DFT results

[ωB97M-V//ωB97X-D3(BJ)] gaseous B(NHMe)3, name: tris(methylamino)borane: change in the cation's energy on relaxing from the neutral's geometry = -0.18 eV
[ωB97M-V//ωB97X-D3(BJ)] gaseous Al(CF3), name: (trifluoromethyl)aluminium: change in the cation's energy on relaxing from the neutral's geometry = -0.39 eV, change in the anion's energy on relaxing from the neutral's geometry = -0.08 eV
[ωB97M-V//ωB97X-D3(BJ)] gaseous GeCl(OH)3, name: chlorotrihydroxygermane: change in the cation's energy on relaxing from the neutral's geometry = -0.92 eV
[ωB97M-V//ωB97X-D3(BJ)] gaseous HfCp2(NH2)2, name: diamidobis(cyclopentadienyl)hafnium: change in the cation's energy on relaxing from the neutral's geometry = -0.36 eV